DFT results

Compound; System; Theory; Remark; Result
aqueous conversion of [Ni(HO2)3(H2O)3]⁻ (octahedral, triplet, ligand bound by 3 O, protonated at O ×3) to [Ni(HO2)2(H2O2)(OH)(H2O)2]⁻ (octahedral, triplet, ligand bound by 2 O and 1 OH, protonated at O ×3 and coordinated O); "balanced by liquid water; ligand, in any protonation state: peroxide"; ωB97M-V/SMD//B3LYP-D4 with 12 explicit outer waters and a learned potential's vibrations; "not checked against measurements; unsure by about 10 kJ/mol"; standard ΔG at 25 °C 17.0 kJ mol⁻¹
clean (0001) surface of ruthenium in comparison with amorphous SiO2 bearing 4.1 OH per square nanometer; "initial uptake of RuO4 after the inhibitor 3-hexyne (100 Pa; a full layer wherever it stays), precursor supplied at 10 Pa"; transition-state theory on r²SCAN+rVV10 (no better than guessing on published processes); "this method missed its lab check on sticking probabilities; first steps on ideal surfaces, not a film's selectivity; one patch of a glass that a learned potential made; the limits are for a further step that takes 1 s or no time; the slab has a lower form; this approach missed its lab check on selectivity; uptake on Ru(0001) is rough"; "lower bound on the orders of magnitude by which uptake is faster on Ru(0001) than on SiO2 at 150 °C 11.3; lower bound on the orders of magnitude by which uptake is faster on Ru(0001) than on SiO2 at 250 °C 10.0; lower bound on the orders of magnitude by which uptake is faster on Ru(0001) than on SiO2 at 350 °C 9.1; orders of magnitude by which uptake on Ru(0001) is faster than on SiO2 at 150 °C, upper limit 23.4; orders of magnitude by which uptake on Ru(0001) is faster than on SiO2 at 250 °C, upper limit 22.0; orders of magnitude by which uptake on Ru(0001) is faster than on SiO2 at 350 °C, upper limit 21.1"
a shorted capacitor of tetragonal (P4mm) BaTiO3 (001) between Pt(001) electrodes; 21 cation planes thick, ending in BaO, fcc Pt strained to fit the film, abrupt single-domain model; r²SCAN+rVV10; the same calculation in HSE06 missed its lab check; "Φn (P pointing away from the interface) 0.61 eV; Schottky barrier for electrons ΦBn (P toward the contact) 1.07 eV; Schottky barrier for holes ΦBp (P away from the contact) 1.62 eV; Schottky barrier for holes ΦBp (P toward the contact) 1.17 eV"
α-MoB; r2SCAN-optimized geometry; r²SCAN + spin-orbit coupling; -; "specific Sharvin conductance, (001) plane 0.580 ×10¹⁵ S/m²; specific Sharvin conductance, (100) plane 0.776 ×10¹⁵ S/m²; specific Sharvin conductance, (110) plane 0.754 ×10¹⁵ S/m²; specific Sharvin conductance, (101) plane 0.773 ×10¹⁵ S/m²; specific Sharvin conductance, (111) plane 0.752 ×10¹⁵ S/m²"